crystal & symmetry & system & method & remark & result \\
\hline
monoclinic HfO2 & #14 & nearest-neighbor In_Hf–F_O pair, charge +1, spin 1/2, on the O site with 3 Hf at a mean 2.08 Å, about C1 symmetry, nucleus: O with 2 Hf at 2.04 to 2.10 Å and 1 In at 2.09 Å, 2.81 Å from the atom with the most spin & HSE06 hybrid DFT & - & isotropic ¹⁷O hyperfine constant A_iso -4.45 MHz; axial component of the ¹⁷O hyperfine tensor, (A∥ − A_iso)/2 -5.00 MHz; nuclear quadrupole coupling constant of ¹⁷O -2.50 MHz; asymmetry parameter of the electric-field-gradient (EFG) tensor 0.45; Voronoi spin population of the atom 0.026 electrons; local s-channel spin population (PAW-sphere projection) 0.001 electrons \\
monoclinic ZrO2 & P21/c & Rh on Zr's site, charge -2, spin 1/2, about C1 symmetry, nucleus: O with 3 Zr at 2.04 to 2.20 Å, 4.63 Å from the atom with the most spin & PBEsol on HSE06 geometries & this charge is never the stable one & isotropic ¹⁷O hyperfine constant A_iso -1.50 MHz; axial component of the ¹⁷O hyperfine tensor, (A∥ − A_iso)/2 -0.94 MHz; Voronoi spin population of the atom 0.006 electrons \\